Simulation summary

N vacancy near the interface of Si3N4 deposited on the polar faces of GaN, 5.1 Å inside the a-Si3N4 layer, measured from interface 1 with the Ga-face (0001) of GaN, site bonded to 3 Si atoms by HISS (remark: one site in one model; includes a wider rearrangement of the stack; the same calculation in HSE06 missed its lab check) → Et − Ev (+1/0), GaN 2.77 eV, Et − Ev (0/-1), GaN 3.38 eV
an O vacancy near the interface of SiO2 on the polar faces of GaN, 2.5 Å into the amorphous SiO2 from interface 1, the Ga face, (0001), of GaN against SiO2, at a site bonded to 2 Si by TASK (remark: one site in one model; a metastable level in HSE06; the same calculation in HSE06 missed its lab check) → Et − Ev (+1/0), GaN 0.50 eV